DFT results

Q: What does ωB97M-V//ωB97X-D3(BJ) give for the reactant complex of the gas-phase insertion NbI5 + SiCl2 → Nb(SiCl2I)I4 (singlet) (remark: not checked against measurements)?
A: The H_rel (298 K, separated reactants as zero) is -45.5 kJ/mol.